First-principles data

| Crystal | System | Functional | Remark | C_Q(¹¹⁵In) [MHz] | Electric field gradient asymmetry parameter |
|---|---|---|---|---|---|
| a-InGaZnO (In:Ga:Zn = 1:3:6) | In atom (bonded to 5 O; 3.26 Å from the defect) at an O vacancy (charge +2; the missing O was bonded to 2 Ga and 1 Zn; nearest metals Ga at 1.8 Å, Zn at 1.9 Å, Ga at 2.7 Å, In at 3.1 Å and Zn at 3.1 Å) | r²SCAN | such values missed their lab check, which had only other elements; a learned potential made the glass | -171 | 0.80 |
| amorphous In-Ga-Zn oxide (In:Ga:Zn = 3:2:1) | In atom (bonded to 6 O at 2.13 to 2.52 Å), defect-free, quenched sample 5 | r²SCAN | such values missed their lab check, which had only other elements; a learned potential made the glass | -81 | 0.45 |